Simulation summary

compound & symmetry & case & method & remark & result \\
\hline
HCOOH(a) → HCO(a) + OH(a) on Mo(321) precovered with 9.0 × 10¹⁴ CO/cm² & - & 1.11 nm² surface supercell & RPBE//rev-vdW-DF2 & not checked against measurements; the surface itself rearranges; the layer rearranges into a higher form than its reference, and a lower one may exist; the layer has a lower arrangement that the search missed; the search may have missed a lower arrangement of the layer & reaction energy at infinite separation of the adsorbed species -0.98 eV \\
oxidation of the Ge–Si bond in Ge(SiH$_3$)(OH)$_2$-SiH$_3$ (a cluster model of SiGe) by aqueous H$_2$O$_2$ in the presence of NH$_3$ & - & extra explicit H2O: 3, etchant: 1 M and preassociated, oxidation: multistep & ωB97M-V/SMD//B3LYP-D4 & this method missed its lab check & electronic energy of the third transition state relative to the separated reactants (Ge-O forms, O-O breaks and H transfer) -23.9 kJ/mol \\
AlN & F-43m & [111] tensile deformation with full transverse and shear relaxation & r2SCAN & - & lateral strain ε$_{lat}$ normal to the plane containing the load axis and [1-10] at 15% longitudinal tensile strain -0.8 %; lateral strain ε$_{lat}$ normal to the plane containing the load axis and [1-10] at 16.2% longitudinal tensile strain -0.8 %; lateral strain ε$_{lat}$ normal to the plane containing the load axis and [1-10] at 17.5% longitudinal tensile strain -0.7 % \\
amorphous InGaO_x (In/Ga = 2/1) & - & O atom (bonded to 2 In and 1 Ga at 1.82 to 2.17 Å), sample 8, generated by quenching, no defect introduced & r²SCAN with semicore states & such values missed their lab check; a learned potential made the glass & ¹⁷O quadrupolar coupling constant C_Q 3.39 MHz \\
porous OSG (SiCOH) with CH3/Si = 2/3 (Si$_{27}$C$_{18}$O$_{45}$H$_{54}$ cell) & - & reaction Si-CH3 + HBr → Si-Br + CH4 of one molecule with one Si-CH3 bond, one site picked for a low-lying TS, d(Si–C) = 1.84 Å, attacked Si bound to 3 O + 1 C, leaving C to 3 H + 1 Si, ∠Si–C–X = 111°, 111°, 111° & r²SCAN on r²SCAN+rVV10 geometries & not checked against measurements; the glass is a bond-switching model & pre-reactive complex energy relative to the separated reactants (free molecule and empty glass) -0.21 eV \\
sapphire (Al$_2$O$_3$) & - & As$_\text{O}$ center, spin magnetic moments of 0 and 1 μB in charge states +1 and 0, respectively & r2SCAN & a lower electronic state was found; other motions may carry the capture; one vibration describes it poorly; such barriers missed their lab check, and real ones can be far lower & nonradiative hole capture barrier in the Marcus approximation, charge state 0 before capture 0.11 eV \\
a-InGaZnO (In:Ga:Zn = 1:3:2) & - & random atom, in the absence of defects & HSE06 ΔSCF on r²SCAN geometries & not checked against measurements; a learned potential made the glass & avg. ΔBE(O 1s) (64 sites, vs. mean O BE of the defect-free film) 0.00 eV; O 1s core-level binding energy shift relative to the O average in the defect-free film (minimum over 64 sites) -0.88 eV; O 1s core-level binding energy shift relative to the O average in the defect-free film (maximum over 64 sites) 0.97 eV; O 1s XPS BE shift variability between sites (1 SD, n = 64) 0.41 eV; ΔE$_B$(O 1s) averaged over the 17 sites with a first coordination shell of 2 Ga and 1 Zn, measured from the mean O value in the film without defects 0.19 eV; ΔE$_B$(O 1s) relative to the O average in the defect-free film (mean of the 7 sites coordinated to 3 Ga) 0.45 eV \\
unsupported (0001) nanosheet of 10 cation layers taken from the wurtzite polymorph of ZnO (P6_3mc) & - & 2×2 slab model with a 36 Å² cross section, F⁻/H⁺ added to the positive/negative side, 2 per side & r²SCAN+rVV10 & not checked against measurements & interlayer relaxation between cation layers 1 and 2 relative to the bulk (numbered from the positive polar surface) 0.1 %; interlayer relaxation between cation layers 2 and 3 relative to the bulk (numbered from the positive polar surface) 0.2 %; interlayer relaxation between cation layers 3 and 4 relative to the bulk (numbered from the positive polar surface) 0.3 %; interlayer relaxation between cation layers 4 and 5 relative to the bulk (numbered from the positive polar surface) 0.3 %; interlayer relaxation between cation layers 5 and 6 relative to the bulk (numbered from the positive polar surface) 0.3 %; interlayer relaxation between cation layers 6 and 7 relative to the bulk (numbered from the positive polar surface) 0.2 % \\
H-terminated Si(001)-(2×1) & - & neutral Sb atom on Si's site, 2.36 nm² surface cell & HSE06-D3(BJ)//r²SCAN+rVV10 & r2SCAN+rVV10 missed its lab check; a state is metallic, and so sensitive to the k-mesh; its electronic state is in doubt & E$_{seg}$(9→6), negative if favourable 0.01 eV; segregation energy from the ninth atomic layer to the top atomic layer, with that site's H gone to the gas as ½ H2 (negative if favourable) -1.22 eV \\
clean Si(100)-p(2×2) with buckled dimers & - & one impact of a neutral 25 eV Xe atom, normal incidence, impact parameter 1.79 Å to a topmost Si and 0.84 Å to a second Si 1.4 Å below the top, T = 0 K & r²SCAN molecular dynamics & not checked against measurements; a longer run might end differently; not converged with the k-mesh; one trajectory, not a mean & N$_{broken}$, slab bonds still broken between remaining atoms after relaxing 4; number of new slab bonds among the atoms that stay, after relaxing 5 \\
t-ZrO$_2$ (112) slab in vacuum (P42/nmc, 8 cation layers) & - & hkl for a 3.6 × 3.6 × 5.2 Å cell, adsorbate-free, in-plane cell optimized, areas quoted as cleaved & HSE06 on r²SCAN+rVV10 geometries & not checked against measurements; the film left that phase as it relaxed, and what it became depends on the search & surface excess energy per unit area relative to the parent crystal, averaged over both sides 0.901 J m⁻²; energy with respect to the bulk monoclinic (P21/c) phase 355.3 meV per cation \\
Si$_3$H$_8$ adsorbed on Co/Si-terminated CoSi(100) precovered with 3.2 Me-amd per nm² & - & 1.56 nm² cell, Me-amd: N,N'-dimethylacetamidinate & rev-vdW-DF2 & this method missed its lab check on clean surfaces; it may split as it lands; an adsorbate has partly split; an adsorbed state may be short-lived; the layer has a lower arrangement that the search missed; the clean surface's cell may differ in width & shift in adsorption energy vs. the clean surface (positive if weaker) 2.61 eV \\
surface reaction HI(ads) → H(ads) + I(ads) on tetragonal MoSi$_2$(112) (Si-terminated, O precoverage 14.5 nm⁻²) & - & 1.24 nm² surface supercell & r²SCAN+rVV10//rev-vdW-DF2 & the same calculation in rev-vdW-DF2 missed its lab check on clean surfaces' barriers; the surface itself rearranges; the layer rearranges into a lower form than its reference; the layer has a lower arrangement that the search missed; may include a further rebuilding of the surface & reverse barrier referenced to the products adsorbed separately 2.93 eV \\
initially bare amorphous InGaZnO$_4$ surface modified by 6.0 added HF per nm² & - & recoil ejection of F from the surface, outward normal recoil of F (1 F-Zn, 1 F-In surface bonds, depth 0.38 Å below the top atom), cell area 1.16 nm², 0 K & r2SCAN & not checked against measurements; a learned potential made the glass & unrelaxed binding energy of F (cost of removal as a neutral atom, all atoms fixed) 5.74 eV \\
Si$_2$N$_2$O & Cmc2$_1$ & (C$_\text{N}$–C$_\text{N}$) defect complex, charge 0, spin 1, about C1 symmetry, nucleus: Si with 1 O at 1.63 Å, 2 N at 1.72 to 1.73 Å and 1 C at 1.80 Å, 3.55 Å from the atom with the most spin & r²SCAN on HSE06 geometries & the isotropic part lacks core polarization & isotropic hyperfine constant a(²⁹Si) 20.0 MHz; silicon-29 dipolar hyperfine coupling constant (A∥ − A$_{iso}$)/2 -0.71 MHz \\
amorphous InZnO_x (In/Zn = 1/5) & - & Zn atom (bonded to 3 O and 1 H; to 5 O without the defect; 1.76 Å from the defect) at an O vacancy holding one H (charge -1; as H on metal; the missing O was bonded to 1 In and 3 Zn; nearest metals Zn at 1.8 Å, Zn at 2.0 Å, Zn at 2.2 Å, In at 2.7 Å and Zn at 3.0 Å) & LAK on r²SCAN geometries & such values missed their lab check; a learned potential made the glass; it may ionize in a larger cell; metals trap two of the electrons, and in HSE06 such forms are almost never as stable as charge +1; includes a lasting rearrangement of the glass & C_Q (e²qQ/h) of ⁶⁷Zn -27.7 MHz \\
gas-phase protolysis MoO2(acac)2 + HI → MoO2(acac)I + Hacac & - & Hacac: acetylacetone (enol), acac: acetylacetonate & ωB97M-V//ωB97X-D3(BJ) & this method missed its lab check on activation energies & singlet TS enthalpy relative to isolated reactants (T = 298 K) 52.1 kJ mol⁻¹ \\
Cu & Fm-3m & Co_Cu + N_i defect complex, 108-site supercell, pair separation 4.03 Å, 1 common host neighbor, N coordinated by 6 Cu & r2SCAN & - & d$_{min}$(N-Cu) 1.91 Å \\
amorphous InGaZn$_4$O$_7$ with an amorphous HfO$_2$ overlayer & - & Ga atom (bonded to 3 O at 1.81 to 1.84 Å and 1 N at 1.91 Å; bonded to the added N; 4.9 Å into the amorphous InGaZn4O7 from the interface) at N on O's site with added H (charge 0; 6.8 Å into the amorphous InGaZn4O7 from the interface) in a stack & PBEsol ΔSCF on HSE06 geometries & atoms' shifts narrowly missed their lab check; one small model of the interface & Ga 2p core-level shift (CLS) referenced to the same atom in the defect-free cell -0.10 eV; Ga 2p core-level shift in the initial-state approximation, with respect to the same atom in the absence of the defect 0.04 eV; core-hole screening contribution to the Ga 2p shift with respect to the same atom in the absence of the defect -0.14 eV \\
ordered Sc$_{0.125}$Al$_{0.875}$N & Cm & Pt$_\text{Sc}$ center, alloy with an ordered atomic arrangement & HSE06 & - & nearest-neighbour Pt–N distance, charge state 0 2.07 Å; off-centre displacement of the Pt atom at charge 0 0.10 Å; nearest-neighbour Pt–N distance, charge state -1 2.07 Å; off-centre displacement of the Pt atom at charge -1 0.38 Å; nearest-neighbour Pt–N distance, charge state -2 2.06 Å; off-centre displacement of the Pt atom at charge -2 0.52 Å \\
anatase TiO2 & I41/amd & Co on Ti's site, net spin 3 μB at charge 0 and 4 μB at charge -1, in a metastable form at charge 0 & HISS & the same atoms are lower as another defect; the carrier changes its orbital on the way; the host also self-traps holes; from an extrapolated curve; such barriers missed their lab check, and real ones can be far lower & height of the crossing point above the initial-state minimum in the configuration coordinate diagram, hole capture at q = -1 0.00 eV \\
GaMe3 adsorbed on β-Si3N4(0001) with 6.0 Si-H and 6.0 NH per nm² & - & associative (non-dissociative) adsorption at 0.67 nm⁻² & rev-vdW-DF2//r²SCAN+rVV10 & not checked against measurements & adsorption energy E$_{ads}$ (negative = exothermic) -0.63 eV \\
gaseous Zr(OMe)4(PH3) & - & name: tetramethoxo(phosphine)zirconium & binary-encounter-Bethe (BEB) theory on G0W0 levels//ωB97X-D3(BJ) & not checked against measurements & electron-impact ionisation rate coefficient for Maxwellian electrons at kT = 2 eV 7.7e-16 m³/s; electron-impact ionisation rate coefficient for Maxwellian electrons at kT = 3 eV 6.2e-15 m³/s; electron-impact ionisation rate coefficient for Maxwellian electrons at kT = 5 eV 4e-14 m³/s; electron-impact ionisation rate coefficient for Maxwellian electrons at kT = 10 eV 2.1e-13 m³/s \\
SiCl$_2$ adsorbed on the Si-terminated Mo$_3$Si(110) surface pre-covered by 8.9 C nm⁻² & - & 1.35 nm² surface supercell & rev-vdW-DF2 & the surface itself rearranges; an adsorbed state may be short-lived; may include a further rebuilding of the surface & net Bader charge of the adsorbate -0.17 e; Δφ on adsorption 0.24 eV; highest harmonic wavenumber of the adsorbate 514 cm^-1 \\